Calculated properties

compound  symmetry  system  theory  result
trigonal Al2WV3C2  P3m1  (11-20) slab, film thickness 4.4 Å  DFT-r2SCAN  work function 4.04 eV
hexagonal SiBi3O7  P6_3  neutral V_{O} defect (3-fold site), 44-atom supercell, elemental reference states  SevenNet-l3i5 (machine-learned potential)  formation energy -0.61 eV